Calculated properties

According to r2SCAN, InAl2B28 [P1] has a D(E_F) of 0.051 per eV per atom.
At the r2SCAN level, tungsten diboride [R-3m] shows a V_zz at the W nucleus of -10.3 ×10²¹ V/m² and an EFG asymmetry parameter η at the W site of 0.00.
At the HSE06 level, GdNpO4 [P4/mmm] shows a theoretical direct gap E_g^dir of 2.33 eV.
At the r2SCAN level, Cu2FeSiSe4 [I-42m] shows a theoretical electronic band gap of 0.76 eV.
At the r2SCAN level, Ti6Fe5Ru [Immm] shows an avg. Im ε_inter for λ from 800 to 2500 nm of 18.
According to r2SCAN, Sc6MgIr5 [Immm] has a V_zz at the Mg nucleus of -0.63 ×10²¹ V/m², an EFG asymmetry parameter η at the Mg site of 0.40, an absolute value of eQV_zz/h at the magnesium nucleus of 3.04 MHz and a maximum magnesium nuclear quadrupole resonance (NQR) frequency of 0.887 MHz.
At the r2SCAN level, Nb3Ir2Pt [P4/mmm] shows an optical absorption per unit volume of a small spherical particle in water between 400 and 700 nm of 9.7 μm²/μm³ and an optical absorption per unit volume of a small spherical particle in water between 700 and 1350 nm of 5.1 μm²/μm³.
According to r2SCAN, Ca3Zn9In2 [Immm] has a plasma frequency of 4.91 eV, a v_F,rms of 7.06 ×10⁵ m/s, a product of electrical resistivity ρ and carrier mean free path λ of 15.2 ×10⁻¹⁶ Ω m², a smallest principal plasma frequency of 4.43 eV, a ħω_p (max) of 5.57 eV and a product of resistivity and electron mean free path along the most favourable axis of 12.3 ×10⁻¹⁶ Ω m².
According to r2SCAN, ZnSiF6 [P-31c] has an E_hull of 13 meV atom⁻¹, a cohesive energy E_c of 4.53 eV/atom and a density of 4.02 g/cm3.
According to r2SCAN, FeRh8 [I4/mmm] has a R at λ = 450 nm of 77 %, a R at λ = 550 nm of 80 %, a R at λ = 633 nm of 81 % and a R at λ = 650 nm of 81 %.
At the r2SCAN level, Sr2NiIr3Sb4 [P-4m2] shows an interband contribution to ε_2 at 3 eV of 6.4 and an interband contribution to ε_2 at 5 eV of 7.6.
According to r2SCAN+U+rVV10, Co3MnO8 [R-3m] has an average spin moment per Co atom including induced moments of 1 μB and an average spin moment per Mn atom including induced moments of 3 μB.
At the r2SCAN level, NdNi2Sb2 [P4/nmm] shows an interband contribution to ε_2 at 0.5 eV of 50, an interband contribution to ε_2 at 0.75 eV of 47, an interband contribution to ε_2 at 1 eV of 26, an interband contribution to ε_2 at 1.25 eV of 20, an interband contribution to ε_2 at 1.5 eV of 20 and an interband contribution to ε_2 at 2 eV of 18.
According to r2SCAN, BaPt2Ga [Pmmn] (remark: metallic, and in good metals electrons carry most of the heat) has a Pugh ratio (K/G) of 2.86, a longitudinal sound velocity of 3.09 km/s, a transverse elastic wave velocity v_t of 1.51 km/s, an average speed of sound of 1.70 km/s, a Debye temperature θ_D of 176 K and an amorphous limit of the lattice thermal conductivity of 0.41 W m⁻¹ K⁻¹.
At the r2SCAN level, Ti4CoNi [P4/mmm] shows an average volume per atom of 14.4 Å³/atom.
According to r2SCAN+rVV10 shifted to the HSE06 gap, KAs2Se4 [P-1] has an index of refraction at 589 nm along a principal axis tilted 28° from b of 3.03, a n(589 nm) at 44° from c of 3.91 and an index of refraction at 589 nm along a principal axis tilted 31° from a of 4.61.
According to r2SCAN+rVV10, BaCoP [P4/nmm] has a maximum spin moment within an atomic sphere of 0.63 μB.
At the r2SCAN level, Bi2ZnF8 [C2/m] shows a mean Bader effective charge Q_B of Bi of 2.29 e, a mean Bader effective charge Q_B of Zn of 1.55 e and a mean Bader effective charge Q_B of F of -0.77 e.
According to r2SCAN, Pd8InSn2 [C2/m] has a V_zz at the In nucleus of -6.60 ×10²¹ V/m², an EFG asymmetry parameter η at the In site of 0.07, an absolute value of eQV_zz/h at the indium nucleus of 123 MHz, a maximum indium nuclear quadrupole resonance (NQR) frequency of 20.5 MHz, a V_zz at the Sn nucleus of 9.18 ×10²¹ V/m² and an EFG asymmetry parameter η at the Sn site of 0.91.
At the r2SCAN+rVV10 shifted to the HSE06 gap level, Sr2O(OH)2 [P-3m1] shows a n_⊥c (λ = 589 nm) of 1.68 and a refractive index along the c axis at 589 nm of 1.66.
At the r2SCAN level, YbAuSb [P6_3mc] shows a percentage of solar radiation absorbed by an opaque slab of 53 %, a visible light transmission (VLT) through a 10 nm film of 23 %, a spectral extent of optical hyperbolicity of 0.00 eV and an avg. Im ε_inter for λ from 800 to 2500 nm of 18.
At the r2SCAN level, Ni5Ir4Ga4 [I4/m] shows a theoretical electronic band gap of 0.00 eV.
At the r2SCAN level, FeRhPt2 [P4/mmm] shows a Fe local moment of 3.50 μB, a Rh local moment of 0.67 μB and a Pt local moment of 0.34 μB.
According to r2SCAN+rVV10, TlHg6Se4Br5 [I4/m] has a stiffness coefficient c16 of -0.4 GPa.